DFT results

When LaPd₂Al₂ (#129) is calculated with r²SCAN, the volume is 19.7 Å^3/atom.
When Cu₂AlBS₄ (#82) is calculated with HSEsol, the volume is 15.9 Å^3/atom.
When MgTiIn₂ (#123) is calculated with r2SCAN+rVV10, the volume is 20.5 Å^3/atom.
When Mn₂CoSn₃ (#65) is calculated with r²SCAN, the volume is 19.4 Å^3/atom.